Calculated properties

zinc blende Si0.5Ge0.5 (F-43m), pair made of a Si-site vacancy and a P-on-Si substitution, ordered-alloy cell, N↑ − N↓ equivalent to 1 μB with defect charge 0 and 2 μB with defect charge -1 by DD-r2SCAN (remark: the spin is unsure; the same atoms are lower as another defect; such values missed their lab check) => emission linewidth at 0 K for electron capture by the 0 charge state 0.09 eV, free-to-bound emission linewidth at 0 K (hole capture in charge state -1) 0.07 eV
Si (elemental silicon), pair made of a substitutional Sn impurity and a substitutional Se impurity, charge +1, spin 1/2, about C3v symmetry, nucleus: Si with 3 Si at 2.34 Å and 1 Se at 2.51 Å, with the most spin, mean of 3 alike by PBEsol on HSE06 geometries (remark: probably depends on the cell's size) => net spin within the atom's Voronoi cell 0.100 electrons
gaseous Mg(iPr)2⁺, doublet, cation of: diisopropylmagnesium by ωB97X-D3(BJ) => shortest Mg–C bond length (central atom to ligand) 2.122 Å, longest center-to-ligand Mg–C distance 2.257 Å, θ_C-Mg-C 175 degrees
pristine p(2×2)-reconstructed Ge(100) with buckled dimers, surface Ge atom (bonded to 3 Ge, and to N of the adsorbate; 0.6 Å below the adsorbate-free surface's top heavy atom; one of 2 alike) beside intact adsorbed HfCp(NMe2)3, surface coverage 0.78 nm⁻² by r2SCAN+rVV10 (remark: partly dissociated, with a bond stretched by over 18%) => shortest Ge-Ge bond distance 2.46 Å, d_max(Ge–Ge) 2.49 Å, substrate–adsorbate bond distance d(Ge–N) 2.04 Å